Computed values

compound	symmetry	theory	remark	result
Y2Pt4AgGa3	P-4m2	r2SCAN	metallic, and in good metals electrons carry most of the heat	ratio of bulk to shear moduli (K/G) 4.98; compressional wave velocity 3.90 km/s; transverse speed of sound 1.55 km/s; mean sound velocity vm 1.76 km/s; T_Debye 197 K; theoretical minimum κL 0.55 W m-1 K-1
Be2GeSiN4	I-4	r2SCAN	-	average Bader volume per Be atom 1.5 Å³; average Bader volume per Ge atom 8.1 Å³; average Bader volume per Si atom 3.2 Å³; average Bader volume per N atom 13.9 Å³
La4In3Sn	I4/mmm	r2SCAN	-	average net Bader charge per La atom 1.20 e; average net Bader charge per In atom -1.13 e; average net Bader charge per Sn atom -1.44 e
LiBr7	P-1	r2SCAN+rVV10	-	electron band mass 0.30 mₑ
C16H12I2MnN8	C2/c	r2SCAN+rVV10	-	electric field gradient Vzz at Mn -0.54 ×10²¹ V/m²; Mn quadrupolar asymmetry parameter ηQ 0.56; magnitude of e²qQ/h at the Mn site 4.34 MHz; highest pure quadrupole resonance frequency of manganese 1.23 MHz; electric field gradient Vzz at I 17.2 ×10²¹ V/m²; I quadrupolar asymmetry parameter ηQ 0.18
MgZrSb	I4/mmm	r2SCAN	-	average interband contribution to Im(ε) in the 800–2500 nm range 6.0
NiAlAtO6	P42nm	r2SCAN+U	-	occupation n_2p per O atom 5.0; barycentre of the filled part of the O 2p band referenced to the valence band edge Ev -2.82 eV
Cs2RbLaBr6	P21/c	r2SCAN+rVV10	-	volume 42.3 A^3/atom
CaLaY2Ru	P4/mmm	r2SCAN	-	volume 33.6 A^3/atom
Sc5Zr5As6	Amm2	r2SCAN	-	Sc 3d contribution to N(EF) in states per eV per Sc atom 0.56; Zr 4d contribution to N(EF) in states per eV per Zr atom 0.69; As 4s contribution to N(EF) in states per eV per As atom 0.007; As 4p contribution to N(EF) in states per eV per As atom 0.065
EuY2Se4	Pnma	r2SCAN+rVV10	-	second-order elastic constant C44 37.6 GPa; second-order elastic constant C55 21.0 GPa; second-order elastic constant C66 28.3 GPa
YMgPt2P2	P63/mmc	r2SCAN	-	rigidity modulus 49.0 GPa; tensile modulus 130 GPa; Poisson's ratio 0.32; theoretical density 8.91 g/cc; bulk modulus (K) 110 GPa; universal anisotropy factor AU 0.58